Simulation summary

Task: estimate the r2SCAN with independent particles and HSE06's gap, at 455 nm result for AlBO3 (P21/c) (gap: HSE06, wavelength: 455, thickness: 500).
Answer: refractive index at 455 nm (for photon energies below the direct gap) 1.71 and birefringence at 455 nm (if below the direct band gap) 0.024